First-principles data

With r²SCAN, we obtain for a (111) slab of tetragonal Sn2Ca5Ge2Te3 in P4/mmm, No. 123 a vacuum work function of 3.49 eV.
With r²SCAN, we obtain for a (10-12) slab of hexagonal Al3Ca in P63/mmc, No. 194 a vacuum work function of 3.29 eV.
Calculations on a (211) slab of cubic InHg2Er in Fm-3m, No. 225 with LDA yield a vacuum work function of 4.20 eV.
Calculations on the (105) surface of Y3GeS2 in Immm with r²SCAN yield a vacuum work function of 2.79 eV.